DFT results

With r2SCAN+rVV10, we obtain for LiTm(TeO3)2 in R3, No. 146 a volume of 15.6 Å^3/atom.